Computed values

At the r²SCAN+rVV10 level, Tl2InBr3 (space group P-3m1) shows a density of 6.91 g/cm³, an energy above competing phases of 16 meV/atom and a cohesive energy of 2.83 eV/atom.